DFT results

In experiments on Al2O3 (C2/m), the band gap is 7.4 eV (θ). θ-aluminum(III) oxide was studied in PBEsol0, where its calculated maximum gap around the Fermi energy equals 7.245 eV and its calculated HOMO-LUMO energy gap ΔE_HL equals 7.245 eV.